First-principles data

According to RPBE//rev-vdW-DF2, SiH4 adsorbed on Si-precovered Mo(110) with 10.7 Si atoms per nm² (1.12 nm² cell) (remark: the same calculation in rev-vdW-DF2 missed its lab check on clean surfaces; an adsorbed state may be short-lived; it may split as it lands; it binds differently on the clean surface) has a ΔE_ads relative to the clean surface (positive = weaker adsorption) of 1.98 eV.
According to r²SCAN on r²SCAN+rVV10 geometries, one CO molecule in amorphous Si4O5N2 (at one cell's lowest site, centred 2.69 Å from the nearest atom of the undisturbed glass, closest contact C to O 2.78 Å) (remark: not checked against measurements; a learned potential made the glass; for the intact gas, which may also react with the glass) has an incorporation energy E_inc (free-gas reference, negative means bound) of 0.13 eV.
According to PBEsol on r²SCAN+rVV10 geometries, a perovskite (SrHfO3)_8 cell with Sc occupying 1 and Ta occupying 1 of the Hf positions (lowest arrangement found, stress-free, space group P-1, pseudocubic axes a ≤ b ≤ c) (remark: not checked against measurements) has an average Born effective charge of O along the a axis of -2.73 e, a ⟨Z*_bb⟩ of O of -2.76 e and an avg. O Born effective charge (BEC, cc component) of -2.77 e.
According to r²SCAN, a freestanding nanowire (growth direction [100], diameter 0.92 nm) of scandium trialuminide in Pm-3m, no. 221 (16 atoms per repeat, as Al12Sc4) (remark: not checked against measurements) has a formation energy per atom relative to the parent bulk crystal at 0 K of 0.805 eV per atom and an effective surface energy γ_eff at 0 K (excess energy per nominal area) of 1.74 J/m^2.